Calculated properties

(0 1 0)-oriented monoclinic zinc zirconium niobium oxide ZnZrNb2O8 surface (No. 15)
functional: r²SCAN+rVV10
semi-local DFT ionization potential (IP): 7.68 eV
semilocal EA: 4.01 eV

rhombohedral rubidium manganese selenide RbMn4Se8 (No. 166)
functional: r2SCAN meta-GGA
remark: with most of the surface rearranged
equilibrium crystal shape (ECS) elongation: 1
flatness of the Wulff polyhedron: 2.14
percentage area of the main crystallographic form in the equilibrium habit: 56 %
mean specific surface energy of the Wulff polyhedron: 0.209 J m⁻²
nanoparticle formation energy (size 5 nm): -0.754 eV atom⁻¹